{"formula": "CdLiKO2", "sg": "P3m1, trigonal", "xc": "r²SCAN", "electron effective mass [electron masses]": 0.34}
{"formula": "Cu4InLa3O8", "sg": "R-3m, rhombohedral", "xc": "PBEsol", "remark": "doubtful", "hole mass (harmonic mean over directions) [m_e]": 2.019}
{"formula": "Al2Ga3AsSb4", "sg": "R3m, rhombohedral", "xc": "HISS", "remark": "doubtful", "computed smallest direct gap [eV]": 0.466}
{"formula": "Ba2Mg4Se5S", "sg": "C2", "xc": "HSE06", "density [g/cm³]": 4.283, "mean distance to the nearest neighbour [Å]": 2.705, "lattice constant a [Å]": 6.868, "lattice constant b [Å]": 13.55, "lattice constant c [Å]": 6.866, "β of the conventional cell [°]": 104.3}
{"formula": "Al3PtNb2", "sg": "Cmmm, orthorhombic", "xc": "r²SCAN", "lowest optical phonon at the zone centre (negative if imaginary) [cm⁻¹]": 72.98}
{"formula": "CaMgPH", "sg": "P4/nmm", "xc": "HSE06", "density [g/cm³]": 2.289, "mean distance to the nearest neighbour [Å]": 2.450, "lattice constant a [Å]": 4.077, "lattice constant c [Å]": 8.410, "mean distance from the P site to its 4 nearest neighbours [Å]": 2.562}
{"formula": "TiW2SiC4", "sg": "P3m1, trigonal", "xc": "r²SCAN", "density of states within about 0.2 eV of the Fermi level [states/eV per atom]": 0.464}
{"formula": "Mg4CsP3", "sg": "P4/mmm, tetragonal", "xc": "PET-OMat-S (machine-learned potential)", "remark": "without LO-TO splitting", "highest zone-center phonon [cm⁻¹]": 351}